First-principles data

r2SCAN+rVV10 with independent particles and HSE06's gap, at 589 nm gives orthorhombic TiNa$_4$Se$_4$ [Pnma, orthorhombic] a birefringence Δn at 589 nm for a photon energy below the direct gap of 0.054 and a refractive index at 589 nm (for photon energies below the direct gap) of 2.36. r2SCAN+rVV10 predicts that monoclinic Ag$_3$RbTeSe [C2/m, monoclinic] has an E$_f$ of -0.5 eV per atom. DFT-r2SCAN predicts that hexagonal ZnCsSb [P6$_3$/mmc, hexagonal] has an E$_f$ of -0.5 eV per atom. DFT-r2SCAN gives orthorhombic BeCuLi [Imma, orthorhombic] an E$_f$ of 0.0 eV per atom. DFT-PBEsol predicts that tetragonal HfSiS [P4/nmm, tetragonal] has a total magnetic moment per atom of 0.0 Bohr magnetons per atom. DFT-HSE06 gives trigonal Nb$_2$PbO$_6$ [P$\bar{3}$1m, trigonal] a theoretical band gap of 3.4 eV. DFT-r2SCAN gives tetragonal Bi$_5$Sr [P4/mmm, tetragonal] a total magnetic moment per atom of 0.0 Bohr magnetons per atom. phonons alone in PBEsol, at 300 K, with spin-orbit coupling gives tetragonal AlZnPt$_4$Si [P4/mmm, tetragonal] a ρ$_{ph}$(300 K) with SOC of 5.17 μΩ-cm and an electron mean free path at 300 K including spin-orbit coupling of 28.7 nm. rev-vdW-DF2 predicts that orthorhombic GaOF [Pmn2$_1$, orthorhombic] has an atomic volume of 11 Å^3/atom. DFT-HSE06 gives trigonal Pb$_2$K$_2$Ge$_2$O$_7$ [P$\bar{3}$, trigonal] a theoretical direct gap E$_g$^dir of 4.44 eV, a mass density of 5.31 g/cm^3 and a decomposition energy (negative if stable) of -50 meV atom⁻¹. PET-MAD predicts that YNiC [P42/mmc] (temperature: 1200) has a linear thermal expansivity α averaged over 300–1200 K in MD with a foundation potential of 7.6 10⁻⁶/K and a thermal expansion anisotropy (max − min over the cell axes) from 300 K to 1200 K in MD with a universal interatomic potential of 5.3 10⁻⁶/K. DFT-PBEsol gives orthorhombic AlGaLi [Cmmm, orthorhombic] a mass density of 3.68 g/cm^3 and a density of states at the Fermi level of 0.28 per eV per atom.